A surface Si atom (bonded to 4 O; 1.3 Å below the surface's top heavy atom; one of 10 alike) of α-quartz SiO2(10-10) with 7.6 vicinal silanols per nm² was studied in r2SCAN ΔSCF on r2SCAN+rVV10 geometries (remark: its lab check passed, but had no case like this), where its Si 2p3/2 photoelectron peak position on a vacuum-referenced binding-energy scale calibrated with one experimental line equals 108.78 eV, its Si 2p3/2 chemical shift referenced to the substrate's own Si 2p3/2 line equals -0.01 eV, its initial-state Si 2p3/2 chemical shift referenced to the substrate signal equals -0.21 eV and its Si 2p3/2 core-level shift from the substrate line (final-state part only) equals 0.20 eV.
A surface Si atom (bonded to 3 Co and 2 Si, and to B of the adsorbate; level with the adsorbate-free surface's top heavy atom) beside reacted B2H6 (split into B2H5 (on Co and Si) and H (on Co)) on bare CoSi2(111), ending in a Si-Co-Si trilayer (coverage 0.91 per nm²) was studied in RPBE ΔSCF on r2SCAN+rVV10 geometries (remark: its lab check passed, but had no case like this; other products may be lower), where its Si 2p3/2 core-electron binding energy (CEBE) from EF on a scale anchored to one measured line equals 98.97 eV and its Si 2p3/2 chemical shift referenced to the substrate's own Si 2p3/2 line equals -0.53 eV.